V_O near the Al$_2$O$_3$/In$_{0.5}$Ga$_{0.5}$As(001) interface (As-terminated In$_{0.5}$Ga$_{0.5}$As), 5.2 Å into the amorphous Al2O3 from interface 1, the upper As-terminated (001) face of In0.5Ga0.5As against Al2O3 by HISS (remark: one site in one model; one charge is only metastable; the glass itself may hold the carrier; a lower structure may be missing; the same calculation in HSE06 missed its lab check) -> ε(+2/+1) − E$_{VBM}$, In$_{0.5}$Ga$_{0.5}$As 1.17 eV, ε(+2/0) − E$_{VBM}$, In$_{0.5}$Ga$_{0.5}$As 1.10 eV